First-principles data

* initially bare Al(110), then modified (added O: 2.2 per nm²), recoil ejection of O from the surface, kick along the outward normal to the O atom, which has 3 O-Al bonds to the surface and is outermost, 0.90 nm² cell at 0 K, one trajectory after a recoil of 9.691 eV: r2SCAN molecular dynamics normal kinetic energy of the O atom at 56.26 fs 1.26 eV, normal kinetic energy of the O atom at 69.23 fs 1.10 eV
* bare Cu2O(111), recoil ejection of O from the surface, kick along the outward normal to the O atom, which has 4 O-Cu bonds to the surface and lies 1.14 Å below the highest atom, 1.24 nm² cell at 0 K, one trajectory after a recoil of 7.456 eV: r2SCAN molecular dynamics normal kinetic energy of the O atom at 65.62 fs 0.55 eV, normal kinetic energy of the O atom at 86.62 fs 0.42 eV